Y2MgS3 (P-3m1) / r2SCAN / formation enthalpy -2.0 eV/atom
CsCuZrSe3 (Cmcm) / r2SCAN / formation enthalpy -1.3 eV/atom